Computed values

compound; system; functional; remark; ΔEB(O 1s, initial state) with respect to the pristine-film O average [eV]; initial-state chemical shift of the O 1s XPS binding energy from the same atom's defect-free value [eV]
amorphous InGaZnO_x (In/Ga/Zn molar ratio 3/1/1); "O atom (bonded to 3 In and 1 Zn; 3.76 Å from the defect) at interstitial H (charge +1; as a hydroxyl; nearest metals Zn at 2.5 Å, In at 2.7 Å, Zn at 2.7 Å, In at 2.8 Å and Zn at 2.8 Å)"; r²SCAN; "not checked against measurements; a learned potential made the glass; without the cell's charged background, about 0.2 eV higher per unit of positive charge; with the core hole its sign may differ"; -0.33; -0.01
amorphous indium gallium oxide with an atomic In:Ga ratio of 3:1; "O atom (bonded to 2 In and 2 Ga; 3.92 Å from the defect) at interstitial H (charge +1; as a hydroxyl; nearest metals In at 2.4 Å, Ga at 2.6 Å, In at 2.7 Å, In at 2.9 Å and Ga at 3.2 Å)"; r²SCAN; "not checked against measurements; a learned potential made the glass; without the cell's charged background, about 0.2 eV higher per unit of positive charge; with the core hole its sign may differ"; 0.26; 0.04
amorphous In-Ga-Zn oxide (In:Ga:Zn = 2:1:1); "O atom (bonded to 3 In and 1 Ga; 3.57 Å from the defect) at interstitial H (charge +1; as a hydroxyl; nearest metals Ga at 2.4 Å, In at 2.7 Å, In at 2.8 Å, Ga at 2.9 Å and Zn at 3.0 Å)"; r²SCAN; "not checked against measurements; a learned potential made the glass; without the cell's charged background, about 0.2 eV higher per unit of positive charge; with the core hole its sign may differ"; 0.78; 0.15
a-InGaZnO4 (low density, 5.53 g/cc); "O atom (bonded to 2 Ga and 1 Zn; 3.46 Å from the defect) at interstitial H (charge +1; as a hydroxyl; nearest metals Zn at 2.4 Å, Ga at 2.6 Å, Ga at 2.6 Å, In at 3.1 Å and Zn at 3.2 Å)"; r²SCAN; "not checked against measurements; a learned potential made the glass; without the cell's charged background, about 0.2 eV higher per unit of positive charge; with the core hole its sign may differ"; -0.33; 0.16
amorphous InGaZnO_x (In/Ga/Zn molar ratio 5/1/6); "O atom (bonded to 1 In and 3 Zn; 3.26 Å from the defect) at an O vacancy (charge +2; the missing O was bonded to 2 In and 2 Zn; nearest metals Zn at 2.0 Å, Zn at 2.4 Å, In at 2.4 Å, In at 2.7 Å and Zn at 3.0 Å)"; r²SCAN; "not checked against measurements; a learned potential made the glass; without the cell's charged background, about 0.2 eV higher per unit of positive charge; with the core hole its sign may differ"; 0.04; -0.28
amorphous InGaZnO_x (In/Ga/Zn molar ratio 2/1/2); "O atom (bonded to 1 In, 1 Ga and 2 Zn; 2.95 Å from the defect) at an O vacancy holding two H (charge 0; as two H on metals; the missing O was bonded to 2 In, 1 Ga and 1 Zn; nearest metals Zn at 1.9 Å, In at 2.2 Å, Ga at 2.3 Å, In at 2.6 Å and Zn at 3.1 Å)"; r²SCAN; "not checked against measurements; a learned potential made the glass; includes a lasting rearrangement of the glass; with the core hole its sign may differ"; 0.27; 0.03
amorphous InGaZnO_x (In/Ga/Zn molar ratio 1/3/2); "O atom (bonded to 1 In and 2 Ga; to 1 In, 1 Ga and 1 Zn without the defect; 2.31 Å from the defect) at an O vacancy (charge +2; the missing O was bonded to 1 In and 2 Ga; nearest metals Ga at 2.2 Å, In at 2.6 Å, Ga at 3.0 Å, Zn at 3.4 Å and In at 3.5 Å)"; r²SCAN; "not checked against measurements; a learned potential made the glass; includes a lasting rearrangement of the glass; without the cell's charged background, about 0.2 eV higher per unit of positive charge; with the core hole its sign may differ"; 0.66; 0.53
amorphous In-Zn oxide (In:Zn = 1:3); "O atom (bonded to 1 In and 3 Zn; 2.67 Å from the defect) at an O vacancy holding one H (charge +1; as H on metal; the missing O was bonded to 2 In and 2 Zn; nearest metals Zn at 1.8 Å, Zn at 2.3 Å, In at 2.5 Å, In at 2.6 Å and Zn at 2.8 Å)"; r²SCAN; "not checked against measurements; a learned potential made the glass; without the cell's charged background, about 0.2 eV higher per unit of positive charge; with the core hole its sign may differ"; 0.17; 0.04
amorphous gallium zinc oxide with an atomic Ga:Zn ratio of 1:5; "O atom (bonded to 1 Ga and 2 Zn; 2.90 Å from the defect) (the lower in shift of 2 such) at an O vacancy holding one H (charge -1; as H on metal; the missing O was bonded to 1 Ga and 2 Zn; nearest metals Zn at 1.8 Å, Zn at 2.1 Å, Zn at 2.7 Å, Zn at 2.7 Å and Ga at 2.9 Å)"; r²SCAN; "not checked against measurements; a learned potential made the glass; metals trap two of the electrons, and in HSE06 such forms are almost never as stable as charge +1; without the cell's charged background, about 0.2 eV higher per unit of positive charge; with the core hole its sign may differ"; -0.45; 0.07
amorphous indium zinc oxide with an atomic In:Zn ratio of 1:1; "O atom (bonded to 3 In; 3.84 Å from the defect) at interstitial H (charge -1; as H on metal; nearest metals Zn at 1.7 Å, In at 1.8 Å, Zn at 2.5 Å, In at 2.8 Å and Zn at 3.3 Å)"; r²SCAN; "not checked against measurements; a learned potential made the glass; usually not the lowest form at this charge; without the cell's charged background, about 0.2 eV higher per unit of positive charge; with the core hole its sign may differ"; -0.44; -0.40
amorphous indium gallium oxide with an atomic In:Ga ratio of 1:5; "O atom (bonded to 3 Ga; 1.78 Å from the defect) at interstitial H (charge +1; as a hydroxyl; nearest metals Ga at 2.3 Å, Ga at 2.4 Å, Ga at 2.5 Å, Ga at 2.8 Å and Ga at 3.4 Å)"; r²SCAN; "not checked against measurements; a learned potential made the glass; includes a lasting rearrangement of the glass; without the cell's charged background, about 0.2 eV higher per unit of positive charge; with the core hole its sign may differ"; -0.23; 0.07
amorphous In-Ga-Zn oxide (In:Ga:Zn = 1:1:4); "O atom (bonded to 1 In and 3 Zn; 3.44 Å from the defect) at interstitial H (charge +1; as a hydroxyl; nearest metals Zn at 2.4 Å, Ga at 2.5 Å, Zn at 2.7 Å, Zn at 2.7 Å and Zn at 2.7 Å)"; r²SCAN; "not checked against measurements; a learned potential made the glass; includes a lasting rearrangement of the glass; without the cell's charged background, about 0.2 eV higher per unit of positive charge; with the core hole its sign may differ"; -0.40; 0.09